Computed values

With r²SCAN+rVV10, we obtain for a surface Cu atom (bonded to 9 Cu, and to N of the adsorbate; 0.2 Å above the adsorbate-free surface's top heavy atom) beside intact adsorbed NMe3 on clean Cu(111) (areal coverage of 1.14 per square nanometer) a length of the shortest copper–copper bond of 2.55 Å, a maximum bond distance r_max(Cu–Cu) of 2.63 Å and a distance from surface Cu to the bonded N atom of the adsorbate of 2.19 Å.